First-principles data

Within RPBE, a single Nb adatom on two layers of pseudomorphic Nb on Mo(110) (remark: the same calculation in r2SCAN+rVV10 missed its lab check on metal adatoms; functionals disagree on its spin; the added element's arrangement is assumed) is found to have an E_ads (vs. isolated atom, negative = bound) of -4.638 eV. Within r²SCAN+rVV10, an isolated Pt adatom on Pt(111) biaxially compressed by 3% (remark: this method missed its lab check on metal adatoms; the program warned about an electronic state) is found to have an E_ads (vs. isolated atom, negative = bound) of -4.642 eV. an isolated copper adatom on the (0001) surface of ruthenium subjected to 3% tensile biaxial strain was studied in r²SCAN+rVV10 (remark: this method missed its lab check on metal adatoms), where its E_ads (vs. isolated atom, negative = bound) equals -3.700 eV. Within PBEsol, a Rh monomer on a pseudomorphic Ru monolayer supported on Rh(111) (remark: the same calculation in r2SCAN+rVV10 missed its lab check on metal adatoms; the added element's arrangement is assumed) is found to have an E_ads (vs. isolated atom, negative = bound) of -5.925 eV. a single Cu adatom on a bilayer of Ru adopting the in-plane lattice of Cu(111) was studied in r²SCAN+rVV10 (remark: this method missed its lab check on metal adatoms; the adatom is partly embedded, or the surface buckles under it; probably depends on the cell's size; the slab's magnetism may be an artefact; the added element's arrangement is assumed), where its E_ads (vs. isolated atom, negative = bound) equals -6.061 eV. Within PBEsol, an isolated Al atom on H–Si(111) with one H bonded to every outermost Si atom (remark: the same calculation in r2SCAN+rVV10 missed its lab check on metal adatoms; the adatom is only metastable, as it can react with the surface) is found to have an E_ads (vs. isolated atom, negative = bound) of -1.370 eV. H_1 on Al(111) was studied in r²SCAN+rVV10 (remark: not checked against measurements), where its E_ads (vs. isolated atom, negative = bound) equals -2.144 eV. a single Cu adatom on the Ta(110) surface whose outermost layer is one-quarter Ni was studied in RPBE (remark: the same calculation in r2SCAN+rVV10 missed its lab check on metal adatoms; the added element's arrangement is assumed), where its E_ads (vs. isolated atom, negative = bound) equals -3.103 eV. a single Ir adatom on the Ir_0.75Cu_0.25 surface alloy on Ir(111) (alloyed in the top layer only) was studied in r²SCAN+rVV10 (remark: this method missed its lab check on metal adatoms; the added element's arrangement is assumed), where its E_ads (vs. isolated atom, negative = bound) equals -6.014 eV. Within r²SCAN+rVV10, a single Mo adatom on monolayer MoS2 (remark: this method missed its lab check on metal adatoms; functionals disagree on its spin) is found to have an E_ads (vs. isolated atom, negative = bound) of -1.141 eV. a single Mo adatom on the W(110) surface whose outermost layer is one-quarter Cu was studied in RPBE (remark: the same calculation in r2SCAN+rVV10 missed its lab check on metal adatoms; the added element's arrangement is assumed), where its E_ads (vs. isolated atom, negative = bound) equals -4.993 eV. one Bi atom adsorbed on the Ta-terminated side of a clean θ-TaN(0001) slab was studied in rev-vdW-DF2 (remark: the same calculation in r2SCAN+rVV10 missed its lab check on metal adatoms), where its E_ads (vs. isolated atom, negative = bound) equals -4.762 eV. Within rev-vdW-DF2, O/W2N(001) (single adatom, clean surface, tetragonal β-Mo2N structure type) (remark: not checked against measurements; the surface is metastable, as it has a lower form) is found to have an E_ads (vs. isolated atom, negative = bound) of -6.724 eV. Ni/TiN(111) (single adatom, 1 ML NH adsorbed at next-layer N sites) was studied in RPBE (remark: the same calculation in r2SCAN+rVV10 missed its lab check on metal adatoms; an idealized termination), where its E_ads (vs. isolated atom, negative = bound) equals -2.317 eV. Within r²SCAN+rVV10, a single Mo adatom on the Co(0001) surface whose outermost layer is one-quarter Ni (remark: this method missed its lab check on metal adatoms; functionals disagree on its spin; the added element's arrangement is assumed) is found to have an E_ads (vs. isolated atom, negative = bound) of -3.157 eV. Within r²SCAN+rVV10, a single Co atom adsorbed on monolayer 1T-HfS2 (remark: this method missed its lab check on metal adatoms) is found to have an E_ads (vs. isolated atom, negative = bound) of -3.544 eV. a lone oxygen adatom on the graphene surface was studied in r²SCAN+rVV10 (remark: not checked against measurements), where its E_ads (vs. isolated atom, negative = bound) equals -1.766 eV. Within RPBE, Mo_1 on Nb(110) (remark: the same calculation in r2SCAN+rVV10 missed its lab check on metal adatoms) is found to have an E_ads (vs. isolated atom, negative = bound) of -4.254 eV. Rh/NiSi(010) (single adatom, clean surface, Pnma setting with b shortest) was studied in r²SCAN+rVV10 (remark: this method missed its lab check on metal adatoms; the thin slab distorts; the surface is metastable, as it has a lower form), where its E_ads (vs. isolated atom, negative = bound) equals -6.846 eV.